Calculated properties

crystal & space group & case & theory & result \\
\hline
tetragonal SrCa2Cu2 & P4/mbm & point defect Hf_{Sr}, 1 in 6 & PBEsol+SOC & near-Fermi-level density of states (DOS, window half-width ≈ 0.4 eV) 0.728 states/eV per atom \\
pyrite-type ruthenium(IV) oxide & - & point defect Cr_{Ru}, 1 in 8 & hybrid DFT (HSE06) & near-Fermi-level density of states (DOS, window half-width ≈ 0.4 eV) 0.169 states/eV per atom; degree of spin polarisation around EF 7.50 %; cell spin magnetic moment 2.158 μ_B; highest spin moment of any atom 2.581 μ_B \\
monoclinic SnGe4 & Cm & point defect Al_{Sn} (site 1 of 2), 1 in 6 & r2SCAN+D3(BJ) & near-Fermi-level density of states (DOS, window half-width ≈ 0.4 eV) 0.136 states/eV per atom \\
tetragonal Ag5Al4 & I4/mmm & - & DFT (PBEsol) & near-Fermi-level density of states (DOS, window half-width ≈ 0.4 eV) 0.272 states/eV per atom \\
tetragonal Y3AgGa12 & P4/mmm & neutral point defect Ag_{Y} (site 2 of 2), 32-atom cell & DFT-LDA & near-Fermi-level density of states (DOS, window half-width ≈ 0.4 eV) 0.374 states/eV per atom \\
tetragonal La6AlBi & P4/mmm & neutral point defect Vac_{La} (next to 4 Bi and 8 La), 32-atom cell & DFT (r2SCAN) & near-Fermi-level density of states (DOS, window half-width ≈ 0.4 eV) 1.205 states/eV per atom \\
tetragonal Sr2Pt3ZnGe4 & P-4m2 & point defect Co_{Pt} (4-fold site), 16.7% Co & DFT (r2SCAN) & near-Fermi-level density of states (DOS, window half-width ≈ 0.4 eV) 0.471 states/eV per atom \\
tetragonal Pt3NiAl4 & P4/mmm & - & DFT (PBEsol) & near-Fermi-level density of states (DOS, window half-width ≈ 0.4 eV) 0.399 states/eV per atom \\
hexagonal Ca5Ir3O12 & P-62m & point defect In_{Ir}, 1 in 6 & rev-vdW-DF2 & near-Fermi-level density of states (DOS, window half-width ≈ 0.4 eV) 0.585 states/eV per atom \\
rhombohedral Y8GaTe4S3 & R-3m & - & r2SCAN+SOC & near-Fermi-level density of states (DOS, window half-width ≈ 0.4 eV) 0.362 states/eV per atom \\
orthorhombic TiMo2NbSe8 & Pmm2 & neutral point defect Vac_{Se} (next to 2 Mo and 1 Ti), 24-atom cell & r2SCAN+rVV10 & near-Fermi-level density of states (DOS, window half-width ≈ 0.4 eV) 0.466 states/eV per atom \\
Mg7TiH16 & Fm-3m & neutral Mg vacancy (site 2 of 2), 24-atom cell & BLYP & near-Fermi-level density of states (DOS, window half-width ≈ 0.4 eV) 0.163 states/eV per atom; cell spin magnetic moment 0.699 μ_B; highest spin moment of any atom 0.541 μ_B \\